Computed values

## bare Ru(0001) slab, (cyclopentadienyl)tris(dimethylamido)hafnium adsorbed on a full inhibitor layer of benzenethiol (bound by PhSH → C6H5S* + ½ H2; 1.9 per nm²), less one molecule per cell,, lateral cell area: 1.57 nm²
r2SCAN+rVV10 results
remark: the inhibitors move aside, over an unknown barrier
shortest N–Ru distance between the molecule and the surface (N in the molecule, Ru in the surface): 2.21 Å
shortest Hf–Ru distance between the molecule and the surface (Hf in the molecule, Ru in the surface): 2.91 Å
height of the precursor Hf atom above the topmost heavy atom of the undisturbed layer: 0.5 Å
adsorbate net charge from Bader analysis: 0.02 e